Computed values

formula	space group	case	theory	lattice constant a [Å]	lattice constant c [Å]	mean distance from the doped site to its 8 nearest neighbours [Å]	change in volume per atom [%]
tetragonal BaMn₂Sb₂	I4/mmm	lanthanum on the barium site (LaBa), site fraction 1/5	DFT (PBEsol)	4.282	13.41	3.463	-2.754